DFT results

At the PBEsol+DMFT at 600 K with a fixed double counting, paramagnetic level, orthorhombic Ga2Ru3MnMoTi (space group No. 67) (double counting: fixed, bands: pbesol, kelvin: 600) shows a DMFT-calculated electronic gap of the paramagnet of 0.0 eV, an effective mass enhancement from dynamical mean-field theory of 2.26, a Sommerfeld constant per formula unit calculated within DMFT of 36.3 mJ/(mol K²), a maximum single-axis long-lived local moment of the paramagnetic phase from DMFT of 1.44 μ_B and a largest equal-time local moment along one axis in DMFT of 2.40 μ_B.